With HSE06 hybrid DFT, we obtain for Ga incorporated on the Sc sublattice (GaSc) in cubic O$_{3}$Sc$_{2}$ (Ia-3, no. 206) (8a site, CN = 6 (O), d$_{avg}$ = 2.12 Å) (remark: this charge state isn't settled) a nearest-neighbour Ga–O distance, charge state +2 of 1.87 Å, a gallium displacement from the lattice site in the +2 charge state of 0.32 Å, a nearest-neighbour Ga–O distance, charge state 0 of 2.04 Å, a gallium displacement from the lattice site in the 0 charge state of 0.00 Å, a nearest-neighbour Ga–O distance, charge state -2 of 2.37 Å and a gallium displacement from the lattice site in the -2 charge state of 0.26 Å.
With r2SCAN meta-GGA, we obtain for Ga incorporated on the Hf sublattice (GaHf) in monoclinic ordered Hf$_{0.5}$Zr$_{0.5}$O$_{2}$ (P2$_{1}$, no. 4) (chemically ordered alloy) (remark: this charge state isn't settled) a nearest-neighbour Ga–O distance, charge state -3 of 2.12 Å and a gallium displacement from the lattice site in the -3 charge state of 0.16 Å.